{"compound": "orthorhombic TiCoPtCu", "space_group": "Pmmm", "method": "EAM (force field)", "remark": "doubtful: it relaxed to a cell whose proportions differ from the given one's by over 8%", "bulk modulus [GPa]": 172}
{"compound": "trigonal YLuO₃", "space_group": "P3m1", "system": "-2% isotropic strain within the (0001) plane", "method": "PBE0@PBE", "theoretical band gap [eV]": 6.72}